DFT results

r2SCAN+rVV10 run on NH₂/H-terminated AlN(101̄0) (one NH₂ on each surface Al, one H on each surface N), band of the N-H stretch of hydrogen-bonded NH bonded to Al and Hf (one mode per cell) at the reacting site after the step N-H* + HfCl4 → N-HfCl3* + HCl, cell area 0.9 nm² (remark: noisy force constants; the product may have lower forms) finished: k∥ (Cartesian, interatomic, along the bond) = 34.5 eV/Å²